First-principles data

Within RPBE//rev-vdW-DF2, CH2CH(O)CCH* + O* → CHCCH(CH)O* + OH* on Rh(100) (remark: not checked against measurements) is found to have a reaction energy (each species adsorbed separately) of -0.09 eV.